Calculated properties

| formula | symmetry | case | method | remark | result |
|---|---|---|---|---|---|
| trigonal Ti2SnO6 | P-31m | Ti-on-Sn antisite (Ti_Sn), under the most favorable growth conditions for the defect | r2SCAN with HSE06 band edges | further charges may be stable | formation energy with Fermi level at valence band top (charge +3) -1.85 eV; formation energy with Fermi level at valence band top (charge +2) -0.60 eV; formation energy with Fermi level at valence band top (charge 0) 0.55 eV |
| tetragonal ordered Mg0.75Zn0.25O | P4/mmm | interstitial H (H_i), under the most favorable growth conditions for the defect | r2SCAN with HSE06 band edges | further charges may be stable | formation energy with Fermi level at valence band top (charge +1) -0.15 eV; formation energy with Fermi level at valence band top (charge -1) 7.38 eV |
| BiIrSe | P213 | (210) surface, ending in half a plane of Ir over Bi2Se2 | r²SCAN | - | theoretical gap at face 0.42 eV |
| C14 Laves phase TaFe2(10-10) slab | - | a half-occupied layer of Fe termination above 2 Fe and Ta2Fe | r²SCAN | - | work function 4.24 eV |
| tetragonal C24H20BNa(110) slab | I-42m | H termination above C, from the bulk band edges | HSE | - | ionization potential 5.88 eV |
| tetragonal PrMn2Si2(101) slab | I4/mmm | a half-occupied layer of Pr termination above Mn | r²SCAN | - | work function 3.03 eV |
| zircon-type YAsO4(100) slab | - | O termination above YAsO2, from the bulk band edges | HSE | - | ionization potential 9.05 eV |
| ZB GaAs | - | interstitial Co (Co_i), under the most favorable growth conditions for the defect | r2SCAN with HSE06 band edges | further charges may be stable | formation energy with Fermi level at valence band top (charge +2) 1.82 eV; formation energy with Fermi level at valence band top (charge +1) 1.25 eV; formation energy with Fermi level at valence band top (charge -1) 4.39 eV |
| ZrTe3 | P21/m | (10-1) surface, ending in Te over 2 Te | r2SCAN+rVV10 | - | work function 4.64 eV |
| orthorhombic Nb2C(001) slab | Pnma | a half-occupied layer of Nb termination above C, C and 4 Nb | r²SCAN | - | work function 3.68 eV |
| Ag3Sn2Ge3P6 | I-43m | (211) surface, ending in Ag over 2 Sn, P, 2 P and Ge2P4, from the bulk band edges | HSE | - | electron affinity 4.81 eV |
| SrSc0.5Tb1.5S4 | Pnma | random alloy | r²SCAN | - | volume 24.0 Å³ per atom |